{"compound": "densified glassy SiO₂", "system": "reaction Si-O + HCl → Si-Cl + H-O of one molecule with one Si-O bond, pre-reaction complex at a representative 1.62 Å Si–O bond, attacked Si coordinated by 4 O, leaving O by 2 Si at 137° to that bond", "method": "r2SCAN+rVV10", "remark": "the glass is a bond-switching model", "Si–O distance for the scissile bond (attacked to departing atom) [angstrom]": 1.62, "Si(attacked)–Cl(molecule) distance [angstrom]": 5.07, "d(Cl_molecule–H_transferred) [angstrom]": 1.33, "distance between the leaving-group oxygen and the transferring hydrogen [angstrom]": 4.51}